Computed values

According to HSE06, orthorhombic BeSiN2 (Pna21) (remark: without LO-TO splitting) has a highest phonon wavenumber at q = 0 (without LO–TO splitting) of 964 cm^-1.
According to PBEsol, Hf2WPt (Fm-3m) has a bulk resistivity at room temperature of 12.4 μΩ-cm.
At the r2SCAN level, double perovskite Ba2CdWO6 shows a static dielectric constant ε0 of 31.8.
At the PBEsol level, K2PtSe2 (No. 71) (+1.5% shear deformation between [100] and [010]) shows a lowest zone-centre optic mode frequency (negative when imaginary) of 63.70 cm^-1, a mean clamped-ion dielectric constant of 6.256 and a zero-frequency electronic refractive index (directional average) of 2.501.
According to r2SCAN+SOC, Rb2PdF5 (P4/mmm) has a ΔHf of -2.35 eV per atom.
According to HSE06, Hf2ZnGa (Fm-3m) (remark: doubtful: it includes the strain energy of another functional's geometry) has a ΔHf of -0.24 eV per atom.
At the PBEsol level, FeCo3Pt2 (No. 10) shows a lowest zone-centre optic mode frequency (negative when imaginary) of 73.75 cm^-1.
According to r2SCAN, MgZnSe2 (R-3m) (+1% biaxial strain in the (0001) plane) has a calculated VBM–CBM gap of 0.83 eV.
According to PBEsol, SnPbTi2O6 (No. 107) has a cell volume per atom of 13.0 Å³/atom.
At the HSE06 level, Mg4Hg2TeS5 (No. 1) shows a cell volume per atom of 25.2 Å³/atom.
According to PET-OMat-S (machine-learned potential), Sc2HfN (No. 71) (-2.4% equibiaxial strain in (001)) has a cell volume per atom of 17.5 Å³/atom.
At the PBEsol+DMFT level, Pt7Ni2 (P-31m) (at 5 GPa) shows a largest long-lived d-shell local moment in the paramagnetic state of 0.521 μB, a largest unscreened (instantaneous) d-shell local moment of 1.058 μB and a mass enhancement m*/m of 1.546.
At the r2SCAN level, Rb2HfCl4Br2 (No. 139) shows a mean clamped-ion dielectric constant of 2.890, a zero-frequency electronic refractive index (directional average) of 1.700 and a birefringence Δn (ne − no) of 0.042.
At the TASK level, AgCdScSe3 (No. 8) shows a calculated VBM–CBM gap of 2.35 eV.
At the TPSS level, MnFe7 (Fm-3m) (remark: doubtful: it includes the strain energy of another functional's geometry) shows a ΔHf of 0.24 eV per atom.
According to PET-OMat-S (machine-learned potential), Sr2MnO2Cl2 (No. 139) (under uniaxial strain of -1.6% in the [001] direction) has a lowest zone-centre optic mode frequency (negative when imaginary) of 80.64 cm^-1.